Simulation summary

Calculations on cubic Zn3BeTe4 [#215] (temperature: 900, carriers: electrons, doping: 19) with AMSET, without screening, in r2SCAN with spin-orbit coupling yield a Seebeck coefficient with 10¹⁹ electrons per cm³ at 900 K by AMSET of -461 μV/K. With AMSET without the carriers' screening of phonons (r2SCAN's bands fitted to HSE06's, with spin-orbit coupling), we obtain for tetragonal Ag2ZnSiTe4 [#121] a Seebeck coefficient with 10¹⁹ electrons per cm³ at 900 K by AMSET of -324 μV/K and a rate at which polar phonons scatter electrons in the pure crystal at 900 K of 70.2 per ps. Calculations on rhombohedral Sb2Te3 [R-3m] with AMSET without the carriers' screening of phonons (r2SCAN's bands fitted to HSE06's, with spin-orbit coupling) yield a Seebeck coefficient with 10¹⁹ electrons per cm³ at 900 K by AMSET of -133 μV/K and a rate at which polar phonons scatter electrons in the pure crystal at 900 K of 69.0 per ps.